Computed values

Crystal	Symmetry	measured	Method	Result
Ba₂MgB₂S₆	C2/m, No. 12	-	DFT (PBEsol)	bulk modulus B0 45 GPa
VPt₃	Pm3̄m, No. 221	VPt3 (phase not stated): ordered moment = 1 μB (for V, 1.7 K, atomically ordered)	DFT (PBEsol)	near-Fermi-level density of states (DOS, window half-width ≈ 0.4 eV) 1.025 states/eV per atom; electron spin polarization in an energy window around EF 65.62 %; maximum local spin moment 1.390 μ_B